First-principles data

crystal, space group, system, functional, result
CoAg2Cu2, R3m, -, MACE-MPA-0 (machine-learned potential), formation energy 0.2 eV per atom
TaMoC2, Pmm2, -, DFT-PBE, density of states within about 0.2 eV of the Fermi level 0.618 states/eV per atom; mean Fermi velocity 3.668 10⁵ m/s
In5N2Sb3, I-4m2, "+1.6% biaxial strain in (001), no Poisson relaxation", PET-OMat-S (machine-learned potential), "energy relative to the unstrained cell 4.919 meV/atom; mean in-plane stress, positive in tension 1.769 GPa"
Ti5S8, C2/m, under biaxial strain of -1.2% in the (001) plane, SevenNet-0 (machine-learned potential), volume 18 Å³ per atom